First-principles data

Calculations on CH3C(CH3)NH on Si-terminated hexagonal MoSi2(10-11) with optB88-vdW//rev-vdW-DF2 (remark: the same calculation in rev-vdW-DF2 missed its lab check on binding energies) yield a ΔG_ads (harmonic approximation, 200 °C, 10 Pa) of -0.46 eV, a ΔG_ads (harmonic approximation, 300 °C, 10 Pa) of -0.16 eV and a ΔG_ads (harmonic approximation, 400 °C, 10 Pa) of 0.14 eV.

Calculations on SiH3N(CH3)2 adsorbed on Mo(321) with optB88-vdW//rev-vdW-DF2 (remark: the same calculation in rev-vdW-DF2 missed its lab check on binding energies; some starts fell apart, so it may be short-lived) yield a ΔG_ads (harmonic approximation, 200 °C, 10 Pa) of -1.39 eV, a ΔG_ads (harmonic approximation, 300 °C, 10 Pa) of -1.09 eV and a ΔG_ads (harmonic approximation, 400 °C, 10 Pa) of -0.80 eV.